Calculated properties

SrNi10As6 (space group Pnma) / r2SCAN meta-GGA / mean atomic volume: 14.5 Å³/atom
MgGa2Te2Se2 (space group C2) / r²SCAN+rVV10 / bulk modulus: 36 GPa
Fe3CoAl (space group R-3m) / r2SCAN meta-GGA / mean atomic volume: 11.8 Å³/atom
TaS<sub>4</sub> (space group P4/mcc) / r2SCAN meta-GGA / shear modulus of elasticity: 58 GPa / Young's modulus (Y): 140 GPa
HfCu2 (space group I4/mmm), (110) surface / r2SCAN meta-GGA / electron work function: 4.33 eV
Tb2AlTe (space group Cmcm) / r2SCAN meta-GGA (remark: 4f moments left out) / net magnetization: 0.00 μB per atom
Cu<sub>2</sub>MnSnTe<sub>4</sub> (space group I-42m) / r2SCAN meta-GGA / mean atomic volume: 29.4 Å³/atom
MgP<sub>2</sub>N<sub>4</sub> (space group I-4) / r²SCAN+rVV10 / bulk modulus: 158 GPa
Ti<sub>3</sub>RhN (space group Cmcm), oxygen interstitial (O<sub>i</sub>) / r2SCAN meta-GGA / single-atom oxygen binding energy in the host: 3.35 eV / change in cell volume induced by one extra oxygen atom: 5.5 Å3 / change in total cell magnetisation on addition of one oxygen atom: 0.00 μ_B
Nb3Al2C (space group P4132), (310) surface / r2SCAN meta-GGA / γ<sub>surf</sub>: 2.57 J/m²
Nd<sub>2</sub>ZnPtO<sub>6</sub> (space group P2<sub>1</sub>/c) / HSE06 hybrid DFT (remark: without spin-orbit coupling) / N<sub>v</sub>*K* (electrons, HSE06): 2 / smallest principal electron effective mass (HSE06): 1.01 mₑ / maximum eigenvalue of the electron effective mass tensor at the HSE06 level: 1.53 mₑ / minimum vertical separation between the two lowest conduction bands near the CBM (HSE06): 0.00 eV / assured n-type complexity factor calculated with the HSE06 hybrid functional: 2 / assured DOS mass m<sub>d</sub>* for electrons from HSE06: 1.92 mₑ
stibnite Sb<sub>2</sub>S<sub>3</sub> (space group Pnma) / DD-r²SCANH with spin-orbit coupling / computed bandgap energy: 1.81 eV; vs lab value: band gap 1.7 eV (orthorhombic, 300 K)